First-principles data

According to r2SCAN, polar o-HfO2 with 6.25% of the cations replaced by Y and 1.56% of the O sites left vacant as compensation (Hf30Y2O63 SQS (one configuration), (111) film, in-plane strain +3% biaxial, single domain, long axis labelled 1, polarization axis labelled 3 with its sense taken from the fluorite parent) (remark: not checked against measurements; functionals disagree widely) has an effective d33 of a film clamped by its substrate, along the film normal of 0.65 pm/V.
According to r²SCAN+rVV10, Na adatom on freestanding monolayer 1T-HfS2 has a ground-state charge for electron chemical potential at midgap of 1 e.
According to transition-state theory on r²SCAN+rVV10, the reaction butanal → C4H7O* + H* (by C-H scission) on native oxide of molybdenum, modeled as amorphous MoO3 with 4.1 OH per nm² (1.46 nm² periodic slab, gas held at 10 Pa) (remark: this method missed its lab check on sticking probabilities; from a constrained structure, not a true saddle; its electronic state is in doubt; one patch of a glass that a learned potential made; with estimated vibrations) has a log10 of the forward prefactor in s⁻¹ at 250 °C, with the adsorbed state as the initial state of 11.8 and a log10 k_fwd (k_fwd in s⁻¹, adsorbed reactant) at 250 °C of -9.4.
According to transition-state theory on rev-vdW-DF2//r²SCAN+rVV10, the reaction [C2H5O]* + Hf(NMe2)4 → NMe2* + [C2H5O]Hf(NMe2)3 (Hf(NMe2)4 = tetrakis(dimethylamido)hafnium) at a full inhibitor layer of ethanol (bound by EtOH + OH* → C2H5O* + H2O; 4.1 per nm²), less one molecule per cell, on amorphous TiO2 with 4.1 OH per nm² (1.46 nm² cell, gas at 10 Pa) (remark: not checked against measurements; a higher saddle may lie on the way; in the adsorbed product the ligand only bridges to the surface; no saddle was found; one patch of a glass that a learned potential made; the products lie above the transition state; with estimated vibrations) has a log10 of net reaction events per site per second at 150 °C, disregarding competing reactions of 3.2, a log10 of net reaction events per site per second at 250 °C, disregarding competing reactions of 3.2 and a log10 of net reaction events per site per second at 350 °C, disregarding competing reactions of 2.9.